Formula  Symmetry  System  Theory  Result
tetragonal MgCdZn2Te4  I-42m  negative charge carriers (e⁻)  HSE06 with spin–orbit coupling  thermoelectric power at 600 K and a carrier density of 1e+18 cm⁻³ -333 uV/K; thermoelectric power at 600 K and a carrier density of 1e+19 cm⁻³ -155 uV/K; thermoelectric power at 600 K and a carrier density of 1e+20 cm⁻³ -79 uV/K
monoclinic Sr2Cu2ZrS5  C2/m  -  r²SCAN  Sr-projected ⟨ω_ph⟩ 106 cm^-1; Cu-projected ⟨ω_ph⟩ 124 cm^-1; Zr-projected ⟨ω_ph⟩ 139 cm^-1; S-projected ⟨ω_ph⟩ 238 cm^-1